DFT results

Calculations on rubidium cobalt hydride (Rb₃CoH₆) (Fm3̄m) (+2.4% biaxial strain parallel to (111), zero out-of-plane strain) with MS2 yield an E(ε) − E(0) of 2.718 meV atom⁻¹ and a mean biaxial stress (tension positive) of 1.217 GPa. Calculations on Mg5TeSe4 (Immm) (-1% biaxial strain in the (100) plane) with CHGNet 0.3.0 (machine-learned potential) yield an E(ε) − E(0) of 1.066 meV atom⁻¹ and a mean biaxial stress (tension positive) of -0.796 GPa.